Calculated properties

- geikielite (magnesium titanium trioxide), +2% biaxial strain in the (0001) plane: GW (G0W0 from PBE) calculated band gap 5.39 eV; vs experiment: unstrained MgTiO3 (geikielite, R-3): band gap 3.7 eV